HSE06 hybrid DFT run on ordered Mg0.5Zn0.5Te0.75Se0.25 in Pm, no. 6 finished: calculated Eg = 2.46 eV
HSE06 hybrid DFT run on CuGa2AsSe2 in Cmc2_1, no. 36, (010)-oriented surface, film thickness 6.8 Å finished: calculated Eg = 1.86 eV
DFT (PBEsol) run on Co2Ni in I4/mmm, no. 139, (100)-oriented surface, film thickness 3.7 Å finished: calculated Eg = 0.00 eV
HSE12s run on Al3As2Sb in P63mc, (10-10) surface, 3.6 Å film finished: calculated Eg = 2.50 eV
B1WC run on ordered Cs0.5K0.5NaTe in P2_1/m, no. 11 finished: calculated Eg = 2.77 eV
DFT (PBEsol) run on AgAuHg2S2 in P-1, no. 2 finished: calculated Eg = 0.49 eV
r2SCAN meta-GGA run on CsSrBiBr6 in P312, no. 149 finished: calculated Eg = 4.04 eV
HSE12s run on Ca3Pd2Sn3 in C2/m, no. 12, (010)-oriented surface, film thickness 4.6 Å finished: calculated Eg = 0.00 eV
r2SCAN meta-GGA run on ordered Lu2Sn0.5Ge1.5O7 in R-3m, no. 166 finished: calculated Eg = 3.79 eV
HSE06 hybrid DFT run on Sr4Al2Ge2BiAs in Pm, no. 6 finished: calculated Eg = 0.00 eV
DFT-LDA run on SnReS4 in Pmma, no. 51 finished: calculated Eg = 0.00 eV
r2SCAN50 run on Ca2HgO3 in Immm, no. 71 finished: calculated Eg = 4.61 eV